HSE run on ordered K0.5Na0.25Li0.25NbO2 in P-3m1 finished: theoretical electronic band gap = 2.22 eV
HSE run on In2 S4 Te1 in I4/m finished: theoretical minimum direct band gap = 2.71 eV
r²SCAN run on O1 Zr3 in R-3m finished: density ρ = 6.64 g/cc, energy relative to competing phases = 55 meV per atom, crystal binding energy relative to isolated atoms = 6.44 eV/atom, DOS at the Fermi level = 0.61 per eV per atom
r2SCAN+U run on MoO2 in I41/amd finished: bulk elastic modulus = 182 GPa
r2SCAN+U run on Co2As2O7 in P1 finished: density ρ = 4.76 g/cc
r²SCAN run on Ga1 N2 Ti3 in P63/mmc finished: volume per atom = 11.8 Å^3/atom
derived from AFQMC on cohesion (with the RPA's size correction) run on O6 Po1 Zn3 in R3 finished: correlation part of the cohesive energy = 2.00 eV/atom
r2SCAN+rVV10 run on Mg1 O6 Sb1 Ta1 in Cmmm finished: magnetic moment per atom = 0.00 μB/atom